DFT results

Formula	Symmetry	Functional	Result
Sr$_3$Li$_4$Si$_2$N$_6$	C2/m, #12	DFT-r2SCAN	electron density of states mass 1.3 m_e; effective density of conduction states at 300 K 3.9e+19 per cm³; distance to the next conduction band 0.90 eV; hole mass 0.92 m_e; hole density of states mass 2.3 m_e; effective density of valence states at 300 K 8.7e+19 per cm³
Tl2SnCl4F2	C2/m	r2SCAN+rVV10	electron effective mass 0.83 m_e
CoLa$_7$Cl$_{12}$	R-3, #148	DFT-HSE06	calculated band gap 0.59 eV
rock-salt ThC	Fm-3m	DFT-r2SCAN	elastic constant (C11) 231 GPa; elastic constant (C12) 93.8 GPa; elastic constant (C44) 85.4 GPa
PdCoBa$_2$N	P4/mmm, #123	DFT-r2SCAN	resistivity times mean free path along worst axis 99.9 ×10⁻¹⁶ Ω m²
InAl2SnS6	C2/c	DFT-r2SCAN	states at Fermi level with spin-orbit coupling 0.20 per eV per atom
Ir$_6$MnCr	P4/mmm, #123	DFT-r2SCAN	interband ε2 (3 eV) 30; interband ε2 (5 eV) 7.5
Bi$_2$BaO$_6$	P-31m, #162	DFT-r2SCAN	field gradient Vzz (Ba) -6.43 ×10²¹ V/m²; field gradient's asymmetry (Ba) 0.00; quadrupole coupling size (Ba) 36.7 MHz; highest NQR line (Ba) 18.3 MHz; field gradient Vzz (Bi) 9.09 ×10²¹ V/m²; field gradient's asymmetry (Bi) 0.00